When the point defect Sc$_\text{Sb}$ in rhombohedral SnSb$_2$Te$_4$ (R$\bar{3}$m, rhombohedral) (site fraction 1/8) is calculated with rVV10, the ΔE$_{sub}$ is -2.53 eV.